DFT results

formula & space group & system & experimental value & method & remark & result \\
\hline
HfZr3Se8 & I-42m & - & - & r2SCAN & - & formation energy -1.28 eV/atom \\
Co2SiGe & P4/mmm & +2% uniaxial strain along [110] & - & LDA (VWN) & - & density of states within about 0.2 eV of the Fermi level 0.885 states/eV per atom; mean Fermi velocity 2.946 10⁵ m/s; spin polarisation near the Fermi level -40.57 %; largest spin moment on one atom 0.466 μB \\
orthorhombic IrCoAl4 & Cmmm, no. 65 & uniaxial [100] strain of +1.5% & - & MACE-MPA-0 (machine-learned potential) & - & volume 16.1 Å³/atom \\
CoPd & P-6m2 & - & CoPd (phase not stated): saturation moment per atom 1.16 μB & LAK & - & net magnetic moment 1.15 μB/atom \\
rhombohedral MoMn3Ge4 & R3, no. 146 & - & - & WC & - & density of states within about 0.2 eV of the Fermi level 0.720 states/eV per atom; spin polarisation near the Fermi level 6.14 %; largest spin moment on one atom 2.014 μB \\
rhombohedral LaBiAl2O6 & R32, no. 155 & shear strain of +2.25% between the [1-100] and [0001] directions & - & HSE06 & doubtful: the cells may differ in a second way, such as a distortion that only some of them made, so their differences needn't come from the stated change & calculated smallest direct gap 4.222 eV \\
orthorhombic AlB3N4 & Imm2, no. 44 & under an applied pressure of 1 GPa & - & PBE+D3(BJ) & - & mean electron effective mass 0.60 m_e \\
cubic FePtNi6 & Fm-3m, no. 225 & +2% isotropic strain within the (111) plane & - & PBEsol & - & net magnetic moment 0.87 μB/atom \\